Formula & Case & Functional & Remark & Minimum W–Mo separation [Å] & net atomic charge of the W solute from Bader analysis [e] & GB expansion along the plane normal, referenced to the clean GB [Å] \\
\hline
W-decorated Σ5 (310)[001] symmetric tilt grain boundary in bcc Mo & substitutional solute on the Mo site, 3.19 atoms nm⁻² & r2SCAN meta-GGA & the solute's site lies off the boundary plane & 2.64 & -0.16 & 0.01 \\